Calculated properties

Q: What does r²SCAN give for a (213̄1)-oriented surface of Ba₈As₃Te₃ [R3, rhombohedral]?
A: The ΔE_ads of undissociated NH₃ at the r²SCAN level is -0.74 eV.

Task: estimate the r²SCAN result for Co5Ni2Pt5 [P-1].
Answer: total magnetic moment per atom 1.17 μB/atom

Task: estimate the r2SCAN, against HSE06's band edges result for N(O) in rocksalt ZnO [Fm3̄m, cubic].
Answer: deepest defect level measured from the nearest band edge 1.35 eV, acceptor ionization energy 1.38 eV, classical carrier capture barrier ΔE_b 0.47 eV and acceptor PL peak energy 0.93 eV

Q: What does HSE give for BaAl₂Se₄ [Cccm, orthorhombic]?
A: The computed minimum direct band gap is 4.13 eV and the computed E_g^SOC is 3.88 eV.

Task: estimate the r²SCAN result for ordered Hf₂IrPdSnSb₀.₅As₀.₅ [R3m, rhombohedral].
Answer: crystal density 11.80 g/cm3, formation energy ΔE_cp relative to the most competing phases 23 meV per atom and cohesion energy 5.88 eV per atom

Q: What does the study of a defect (r2SCAN+rVV10, against HSE06's band edges) give for C on N's site in Ga2AlN3 [Cmc21]?
A: The defect formation energy (DFE) with E_F at the center of the band gap, under defect-favoring growth conditions is 2.16 eV.

Q: What does r2SCANh give for Ag₂₃InBAs₇S₃₂ [P1, triclinic]?
A: The computed VBM–CBM gap is 1.32 eV.

Task: estimate the HSE result for CuAu-ordered In₀.₅Ga₀.₅Sb.
Answer: computed minimum direct band gap 0.39 eV and computed E_g^SOC 0.13 eV
In the lab, In0.5Ga0.5Sb (alloy, F-43m) shows a band gap of 0.43 eV.